DFT results

Crystal; System; Functional; Remark; Result
Si-terminated PtSi(011) slab (axes b < a < c) carrying adsorbed Si3H8; -; RPBE//rev-vdW-DF2; the same calculation in rev-vdW-DF2 missed its lab check; "binding energy to the surface (negative if bound) 0.30 eV; formation energy w.r.t. SiH4(g) + H2(g) 0.50 eV"
SiH2Cl2 on Si0.5Ge0.5(100) with mixed Si–Ge dimers, OH on the Si end and H on the Ge end, on alternate sides of the row; molecularly adsorbed at 0.82 per nm²; HSE06-D3//r2SCAN+rVV10; "not checked against measurements; one random arrangement of the alloy"; ΔE_ads (negative means binding) -0.62 eV